Simulation summary

PtPd6Au (Fm-3m, no. 225)
functional: EAM (force field)
longitudinal wave velocity of the polycrystalline aggregate: 4.172 km/s
aggregate shear-wave velocity V_S: 1.855 km/s
Debye temperature from elastic wave velocities: 253.1 K

TiMnRhGe (F-43m, no. 216)
functional: DFT-LDA
longitudinal wave velocity of the polycrystalline aggregate: 6.520 km/s
aggregate shear-wave velocity V_S: 3.466 km/s
Debye temperature from elastic wave velocities: 495.9 K

Y3SeS2F3 (R32, no. 155)
functional: GGA-PBEsol
longitudinal wave velocity of the polycrystalline aggregate: 5.823 km/s
aggregate shear-wave velocity V_S: 3.131 km/s
Debye temperature from elastic wave velocities: 405.9 K

Y3ScS4 (Pm-3m, no. 221)
functional: GGA-PBEsol
longitudinal wave velocity of the polycrystalline aggregate: 6.038 km/s
aggregate shear-wave velocity V_S: 3.242 km/s
Debye temperature from elastic wave velocities: 399.4 K

W2IrPt (Cmmm, no. 65)
functional: GGA-PBEsol
longitudinal wave velocity of the polycrystalline aggregate: 5.354 km/s
aggregate shear-wave velocity V_S: 3.030 km/s
Debye temperature from elastic wave velocities: 407.9 K

RuIr7 (Fm-3m)
functional: PET-OMat-S (machine-learned potential)
longitudinal wave velocity of the polycrystalline aggregate: 5.441 km/s
aggregate shear-wave velocity V_S: 3.217 km/s
Debye temperature from elastic wave velocities: 436.1 K

Sr2TlTaO6 (Fm-3m, no. 225)
functional: PET-MAD-S 1.6 (machine-learned potential)
longitudinal wave velocity of the polycrystalline aggregate: 5.092 km/s
aggregate shear-wave velocity V_S: 2.185 km/s
Debye temperature from elastic wave velocities: 302.2 K

TiMo3CN3 (Pm-3m, no. 221)
functional: SevenNet-l3i5 (machine-learned potential)
longitudinal wave velocity of the polycrystalline aggregate: 6.260 km/s
aggregate shear-wave velocity V_S: 2.253 km/s
Debye temperature from elastic wave velocities: 350.0 K